{"compound": "amorphous InGaZnO_x (In/Ga/Zn molar ratio 4/1/1)", "system": "O atom (bonded to 3 In and 1 Zn at 2.01 to 2.33 Å), pristine, quenched model 3", "method": "LAK on r2SCAN geometries", "remark": "such values missed their lab check; a learned potential made the glass", "¹⁷O quadrupolar coupling constant C_Q [MHz]": 2.06}
{"compound": "bond scission of adsorbed CH3NHCH2 that gives CH3NHCH* and H* on rhodium (111)", "method": "rev-vdW-DF2", "remark": "this method missed its lab check", "activation barrier relative to the adsorbed reactant [eV]": 0.44}